DFT results

crystal  system  theory  remark  result
(001)-oriented Si with an otherwise Cl-saturated 2×1 surface reconstruction  reaction SiCl4(g) → SiCl3* + Cl* (dissociative adsorption) at the two atoms of one dimer (bare Si and bare Si), simulation cell of area 2.36 nm²  HSE06-D3(BJ)//r2SCAN+rVV10 with a ωB97M-V cluster correction  not checked against measurements  adsorption energy before reaction (negative if bound) -0.63 eV; reaction energy (from the separated reactants to the product) -2.19 eV
CH3C(CH2)OH/Ir(111)  -  rev-vdW-DF2  this method missed its lab check on binding energies  harmonic free energy of adsorption at 10 Pa (200 °C) -0.15 eV; harmonic free energy of adsorption at 10 Pa (300 °C) 0.14 eV; harmonic free energy of adsorption at 10 Pa (400 °C) 0.43 eV